DFT results

compound & system & functional & remark & result \\
\hline
the 180° domain wall on (100) in polar orthorhombic (Pca21) ZrO2 & with the tetragonal pattern kept and the polar layers in register, strained across the polar axis by -1.5% along a and 0% along b & r2SCAN & not checked against measurements & domain wall energy 187.2 mJ/m²; DW motion barrier for a uniform one-step displacement of the whole wall, O confined to its cation tetrahedron 58.2 mJ/m²; polarization step across the wall, oxygen staying in its cation tetrahedron 108.4 μC cm⁻² \\
a-HfO2 with a surface OH coverage of 6.7 per nm² & reaction O-H* + HfCp(NMe2)3 → O-Hf(C5H5)(NMe2)2* + HNMe2 (HfCp(NMe2)3 = (cyclopentadienyl)tris(dimethylamido)hafnium) at a full inhibitor layer of (dimethylamino)trimethylsilane (bound by SiMe3(NMe2) + H* → SiC3H9* + C2H7N; 2.5 per nm²), surface cell area 1.19 nm², p = 10 Pa & transition-state theory on rev-vdW-DF2//r2SCAN+rVV10 & not checked against measurements; a surface atom is drawn up, over an unknown barrier; an unconfirmed saddle; one patch of a glass that a learned potential made; with estimated vibrations & Arrhenius activation energy referenced to the adsorbed state at 250 °C 2.08 eV; log10 of the rate constant from the adsorbed state in s⁻¹ at 250 °C -11.9; log10 of the rate constant of the reverse reaction in s⁻¹ at 250 °C 6.5; base-10 logarithm of the reactive sticking coefficient, 250 °C -25.2 \\
GaS/Ga2S3 heterobilayer with polar α-In2Se3-type Ga2S3 & 1×1 on 1×1 supercell, polar layer strained to match, polarization pointing away from GaS, which sits on the sixfold-coordinated side & optB86b-vdW & not checked against measurements & VB edge position relative to E_vac on the upper side -6.307 eV; CB edge position vs. top vacuum level -5.082 eV \\
ring opening of adsorbed cyclo[C(C)CHCHCHCH] to CHCHCHCHCC* on Mo(110) & - & r2SCAN+rVV10//rev-vdW-DF2 & the same calculation in rev-vdW-DF2 missed its lab check & transition-state energy relative to the adsorbed reactant 0.42 eV \\